DFT results

1. AgNiP [I4/mmm]: PET-OMat-S (machine-learned potential) average volume per atom 14 Å³/atom
2. YZrP<sub>2</sub> [P4/mmm]: DFT-LDA average volume per atom 19 Å³/atom